Calculated properties

potassium cobalt oxide KCo4O8 (I4/m) by r²SCAN -> lowest plasma frequency of any direction 0.21 eV, highest plasma frequency of any direction 0.78 eV, root-mean-square Fermi velocity 0.80 10⁵ m/s, resistivity times mean free path 193.8 10⁻¹⁶ Ω m², resistivity times mean free path, along the best axis 79.6 10⁻¹⁶ Ω m², resistivity times mean free path, along the worst axis 685.0 10⁻¹⁶ Ω m²
intermetallic Y2Ni17 (R-3m) by r²SCAN -> lowest plasma frequency of any direction 3.11 eV, highest plasma frequency of any direction 3.21 eV, root-mean-square Fermi velocity 2.11 10⁵ m/s, resistivity times mean free path 14.8 10⁻¹⁶ Ω m², resistivity times mean free path, along the best axis 13.7 10⁻¹⁶ Ω m², resistivity times mean free path, along the worst axis 15.5 10⁻¹⁶ Ω m²
tantalum tungsten telluride Ta5WTe2 (P4mm) by r²SCAN+rVV10 -> lowest plasma frequency of any direction 1.06 eV, highest plasma frequency of any direction 3.13 eV, root-mean-square Fermi velocity 3.30 10⁵ m/s, resistivity times mean free path 27.3 10⁻¹⁶ Ω m², resistivity times mean free path, along the best axis 19.6 10⁻¹⁶ Ω m², resistivity times mean free path, along the worst axis 127.8 10⁻¹⁶ Ω m²
K2NiF4-type Sr2VO4 by r²SCAN -> lowest plasma frequency of any direction 0.39 eV, highest plasma frequency of any direction 2.71 eV, root-mean-square Fermi velocity 3.14 10⁵ m/s, resistivity times mean free path 32.7 10⁻¹⁶ Ω m², resistivity times mean free path, along the best axis 22.1 10⁻¹⁶ Ω m², resistivity times mean free path, along the worst axis 740.4 10⁻¹⁶ Ω m²
Sm3PbN (Pm-3m) by r²SCAN -> lowest plasma frequency of any direction 4.14 eV, highest plasma frequency of any direction 4.14 eV, root-mean-square Fermi velocity 5.17 10⁵ m/s, resistivity times mean free path 15.2 10⁻¹⁶ Ω m², resistivity times mean free path, along the best axis 15.2 10⁻¹⁶ Ω m², resistivity times mean free path, along the worst axis 15.2 10⁻¹⁶ Ω m²
Ni2Ta6C3S6 (P-3m1) by r²SCAN+rVV10 -> lowest plasma frequency of any direction 0.54 eV, highest plasma frequency of any direction 2.07 eV, root-mean-square Fermi velocity 3.33 10⁵ m/s, resistivity times mean free path 66.3 10⁻¹⁶ Ω m², resistivity times mean free path, along the best axis 46.9 10⁻¹⁶ Ω m², resistivity times mean free path, along the worst axis 383.4 10⁻¹⁶ Ω m²
intermetallic HfNiBe (Pnma) by r²SCAN -> lowest plasma frequency of any direction 2.96 eV, highest plasma frequency of any direction 3.50 eV, root-mean-square Fermi velocity 3.12 10⁵ m/s, resistivity times mean free path 15.4 10⁻¹⁶ Ω m², resistivity times mean free path, along the best axis 13.6 10⁻¹⁶ Ω m², resistivity times mean free path, along the worst axis 17.0 10⁻¹⁶ Ω m²
CsIr2P2 (I4/mmm) by r²SCAN -> lowest plasma frequency of any direction 1.39 eV, highest plasma frequency of any direction 4.07 eV, root-mean-square Fermi velocity 6.80 10⁵ m/s, resistivity times mean free path 28.7 10⁻¹⁶ Ω m², resistivity times mean free path, along the best axis 20.3 10⁻¹⁶ Ω m², resistivity times mean free path, along the worst axis 171.5 10⁻¹⁶ Ω m²
tin niobium sulfide SnNb3S6 (P6322) by r²SCAN -> lowest plasma frequency of any direction 0.70 eV, highest plasma frequency of any direction 2.72 eV, root-mean-square Fermi velocity 3.79 10⁵ m/s, resistivity times mean free path 37.2 10⁻¹⁶ Ω m², resistivity times mean free path, along the best axis 25.8 10⁻¹⁶ Ω m², resistivity times mean free path, along the worst axis 315.8 10⁻¹⁶ Ω m²
scandium manganese antimonide ScMnSb (P-62m) by r²SCAN -> lowest plasma frequency of any direction 1.33 eV, highest plasma frequency of any direction 2.19 eV, root-mean-square Fermi velocity 2.27 10⁵ m/s, resistivity times mean free path 46.5 10⁻¹⁶ Ω m², resistivity times mean free path, along the best axis 26.7 10⁻¹⁶ Ω m², resistivity times mean free path, along the worst axis 73.7 10⁻¹⁶ Ω m²
Y3MnNi8 (R-3m) by r²SCAN -> lowest plasma frequency of any direction 2.59 eV, highest plasma frequency of any direction 2.61 eV, root-mean-square Fermi velocity 2.15 10⁵ m/s, resistivity times mean free path 18.9 10⁻¹⁶ Ω m², resistivity times mean free path, along the best axis 18.6 10⁻¹⁶ Ω m², resistivity times mean free path, along the worst axis 19.6 10⁻¹⁶ Ω m²